S in place of one Mo atom 0.1 Å below the Mo/Si-terminated tetragonal MoSi2(110) surface, S relaxes off the site by rev-vdW-DF2 (remark: metastable, as the impurity lies over 1 eV lower away from the site) -> h_S above the clean-surface top atomic plane 1.28 Å, off-center displacement of S 1.80 Å, shortest d(S–Si) 2.19 Å, net charge on sulfur (Bader partitioning) -1.14 e, maximum relaxation distance of any host atom 0.37 Å